According to r2SCAN, L11 PtCu (R-3m) (at 20 GPa) (remark: doubtful) has a density of states within about 0.2 eV of the Fermi energy of 0.361 states/eV per atom.
According to optB88-vdW, hexagonal ScS (scandium monosulfide) (P6$_3$/mmc) has a density of states within about 0.2 eV of the Fermi energy of 0.612 states/eV per atom and a mean magnitude of the group velocity on the Fermi surface of 3.603 10⁵ m/s.
At the WC level, hexagonal close-packed lanthanum shows a density of states within about 0.2 eV of the Fermi energy of 1.883 states/eV per atom.
At the LDA level, tetragonal Ni$_2$CaP$_2$ (I4/mmm) shows a density of states within about 0.2 eV of the Fermi energy of 0.425 states/eV per atom.
According to LDA, purple plague (AuAl2) (Fm-3m) (-1% biaxial strain in the (001) plane) has a density of states within about 0.2 eV of the Fermi energy of 0.299 states/eV per atom, a mean magnitude of the group velocity on the Fermi surface of 10.82 10⁵ m/s, an energy difference ΔE with respect to the unstrained lattice of 1.380 meV atom⁻¹ and a ⟨σ$_∥$⟩ (tension positive) of -1.288 GPa.
At the r2SCAN level, L11 CuNi (R$\bar{3}$m) (remark: doubtful) shows a density of states within about 0.2 eV of the Fermi energy of 0.805 states/eV per atom and a Drude plasma energy ħω_p along the c axis of 4.803 eV.
At the r2SCAN+SOC level, Mo2N (P42/mnm) (on the lattice of Ti2N) shows a density of states within about 0.2 eV of the Fermi energy of 0.622 states/eV per atom.
According to LDA, gamma-titanium aluminide (P4/mmm) has a density of states within about 0.2 eV of the Fermi energy of 0.892 states/eV per atom and a mean magnitude of the group velocity on the Fermi surface of 3.739 10⁵ m/s.
According to r2SCAN, CsCl-type GaCo (using the CoAl cell parameters) has a density of states within about 0.2 eV of the Fermi energy of 0.504 states/eV per atom, a mean magnitude of the group velocity on the Fermi surface of 4.311 10⁵ m/s, a spin polarization near the Fermi level of 47.24 %, a largest local magnetic moment (spin contribution) of 0.452 Bohr magnetons, a polarization-averaged intraband plasma energy of 5.431 eV and a ρ × λ (directional average) of 9.076 10⁻¹⁶ Ω m².
At the r2SCAN level, cubic PtLi$_2$Sb (F$\bar{4}$3m) shows a density of states within about 0.2 eV of the Fermi energy of 0.295 states/eV per atom and a mean magnitude of the group velocity on the Fermi surface of 8.561 10⁵ m/s.
According to revPBE, rock-salt NbC (Fm-3m) (+1.6% biaxial strain in the (001) plane) has a density of states within about 0.2 eV of the Fermi energy of 0.388 states/eV per atom, a mean magnitude of the group velocity on the Fermi surface of 7.760 10⁵ m/s, an energy difference ΔE with respect to the unstrained lattice of 11.16 meV atom⁻¹ and a ⟨σ$_∥$⟩ (tension positive) of 9.927 GPa.
At the PBE level, cubic Pd$_2$Si (palladium silicide) (Fm$\bar{3}$m) shows a density of states within about 0.2 eV of the Fermi energy of 0.414 states/eV per atom and a mean magnitude of the group velocity on the Fermi surface of 7.198 10⁵ m/s.
At the r2SCAN level, tetragonal HfSiTe (hafnium silicon telluride) (P4/nmm) shows a density of states within about 0.2 eV of the Fermi energy of 0.178 states/eV per atom.
At the PBEsol+SOC level, tetragonal Co$_2$LaB$_2$ (I4/mmm) (uniaxial ε_[001] = +3%, ε$_⊥$ = 0) shows a density of states within about 0.2 eV of the Fermi energy of 0.452 states/eV per atom.
According to r2SCAN, cubic SnCo (Pm$\bar{3}$m) (using the CoGa cell parameters) has a density of states within about 0.2 eV of the Fermi energy of 0.791 states/eV per atom, a mean magnitude of the group velocity on the Fermi surface of 2.825 10⁵ m/s, a spin polarization near the Fermi level of -66.63 %, a largest local magnetic moment (spin contribution) of 0.585 Bohr magnetons, a polarization-averaged intraband plasma energy of 5.862 eV and a ρ × λ (directional average) of 8.268 10⁻¹⁶ Ω m².
According to PBEsol, cubic Ta$_3$Rh (Pm$\bar{3}$m) has a density of states within about 0.2 eV of the Fermi energy of 1.117 states/eV per atom and a mean magnitude of the group velocity on the Fermi surface of 3.827 10⁵ m/s.
According to PBEsol, hexagonal tantalum diboride (uniaxial [11$\bar{2}$0] strain of -3.6%) has a density of states within about 0.2 eV of the Fermi energy of 0.328 states/eV per atom, a mean magnitude of the group velocity on the Fermi surface of 8.777 10⁵ m/s, a polarization-averaged intraband plasma energy of 9.302 eV, a ρ × λ (directional average) of 5.620 10⁻¹⁶ Ω m², an energy difference ΔE with respect to the unstrained lattice of 20.66 meV atom⁻¹ and a uniaxial stress (tension positive) of -21.00 GPa.
According to PBE, tetragonal VZrN (P4/nmm) has a density of states within about 0.2 eV of the Fermi energy of 0.441 states/eV per atom.
According to PBE, tetragonal Al$_3$Co (P4/mmm) has a density of states within about 0.2 eV of the Fermi energy of 0.455 states/eV per atom, a mean magnitude of the group velocity on the Fermi surface of 5.758 10⁵ m/s, a shear modulus (VRH average) of 28.77 GPa, an E$_{Hill}$ of 79.13 GPa, an elastic constant C$_{11}$ of 208.2 GPa and an elastic constant C$_{12}$ of 70.32 GPa.
According to LDA, tetragonal WRu$_2$Ta$_3$ (P4/mmm) has a density of states within about 0.2 eV of the Fermi energy of 0.657 states/eV per atom.
According to PBEsol, Ti2AlN (P63/mmc) (+1.2% biaxial strain in the (0001) plane) has a density of states within about 0.2 eV of the Fermi energy of 0.470 states/eV per atom, an energy difference ΔE with respect to the unstrained lattice of 3.573 meV atom⁻¹ and a ⟨σ$_∥$⟩ (tension positive) of 3.908 GPa.
According to PBEsol, tetragonal MoTa (P4/nmm) has a density of states within about 0.2 eV of the Fermi energy of 0.583 states/eV per atom, a mean magnitude of the group velocity on the Fermi surface of 7.337 10⁵ m/s, a polarization-averaged intraband plasma energy of 7.576 eV, a basal-plane Drude plasma energy ħω_p of 7.733 eV, a Drude plasma energy ħω_p along the c axis of 7.250 eV and a ρ × λ (directional average) of 7.189 10⁻¹⁶ Ω m².
At the PBE level, face-centered cubic elemental silver (remark: doubtful) shows a density of states within about 0.2 eV of the Fermi energy of 0.276 states/eV per atom.
According to LDA, hexagonal AuScGe (P6$_3$mc) (remark: doubtful) has a density of states within about 0.2 eV of the Fermi energy of 0.186 states/eV per atom.
At the r2SCAN level, L12 Pd$_3$Ti (remark: doubtful) shows a density of states within about 0.2 eV of the Fermi energy of 0.316 states/eV per atom.
According to r2SCAN, cubic ScN (scandium mononitride) (Fm$\bar{3}$m) (using the TiN cell parameters) has a density of states within about 0.2 eV of the Fermi energy of 0.018 states/eV per atom.
At the r2SCAN level, rocksalt yttrium monosulfide (Fm$\bar{3}$m) (+0.8% (001) biaxial strain) shows a density of states within about 0.2 eV of the Fermi energy of 0.446 states/eV per atom, a mean magnitude of the group velocity on the Fermi surface of 8.884 10⁵ m/s, a polarization-averaged intraband plasma energy of 6.810 eV, a basal-plane Drude plasma energy ħω_p of 6.769 eV, a Drude plasma energy ħω_p along the c axis of 6.893 eV and a ρ × λ (directional average) of 10.04 10⁻¹⁶ Ω m².
According to PBEsol, rhombohedral Al$_4$N$_3$As (R3m) has a density of states within about 0.2 eV of the Fermi energy of 0.111 states/eV per atom.
At the PBEsol level, tetragonal InCuPt$_2$ (P4/mmm) (using the Pt$_2$CuAl cell parameters) shows a density of states within about 0.2 eV of the Fermi energy of 0.202 states/eV per atom and a mean magnitude of the group velocity on the Fermi surface of 7.588 10⁵ m/s.
According to LDA, CsCl-type RuV ([001]–[110] shear strain: +1.8%) has a density of states within about 0.2 eV of the Fermi energy of 1.583 states/eV per atom and a mean magnitude of the group velocity on the Fermi surface of 3.059 10⁵ m/s.
At the PBEsol level, orthorhombic MoTa$_2$CN$_2$ (Amm2) shows a density of states within about 0.2 eV of the Fermi energy of 0.177 states/eV per atom, a shear modulus (VRH average) of 185.7 GPa, an E$_{Hill}$ of 467.9 GPa, a polarization-averaged intraband plasma energy of 3.594 eV, a ρ × λ (directional average) of 21.83 10⁻¹⁶ Ω m² and a VRH Poisson's ratio of 0.260.
At the PW91 level, tetragonal IrZrSi$_3$ (I4mm) shows a density of states within about 0.2 eV of the Fermi energy of 0.394 states/eV per atom.